Simulation summary

According to transition-state theory on r2SCAN+rVV10, the reaction [C2H3O2]* + MoCl5 → Cl* + [C2H3O2]MoCl4* at a full inhibitor layer of acetic acid (bound by AcOH → C2H3O2* + ½ H2; 7.4 per nm²), less one molecule per cell, on clean tungsten (110) surface (lateral cell area 1.48 nm², under 10 Pa of gas) (remark: not checked against measurements; an upper limit; each molecule is taken to wait as the bound ion; from a constrained structure, not a true saddle; the adsorbed precursor is ionized, so this holds only at about one per cell; the true top may be higher; with estimated vibrations) has a log10 of the prefactor of the reaction from the adsorbed state in s⁻¹ (400 °C) of 11.4 and a log10 of the rate constant of the reaction from the adsorbed state in s⁻¹ (400 °C) of -10.3.